DFT results

DFT (PBEsol) gives TaWC in R3m a crystal density of 16.11 g/cm^3, a ⟨dNN⟩ of 2.128 Å, a lattice parameter a of 3.028 Å, a cell length c of 14.67 Å and a mean distance between the tantalum site and the 3 closest atoms of 2.164 Å.